Computed values

Formula & Space group & Case & Functional & Average volume per atom [Å^3/atom] \\
\hline
Ti$_{2}$MnO$_{4}$ & Fd$\bar{3}$m, #227 & - & DFT-PBEsol & 11 \\
Hg2Zn2S3Se & Pm & - & DFT-PBE & 24 \\
L12 Ni3Pt & Pm-3m & +2.25% biaxial strain in the (001) plane & PET-OMat-S (machine-learned potential) & 12 \\
HfZrC2 & P4/mmm & - & DFT (LDA) & 12 \\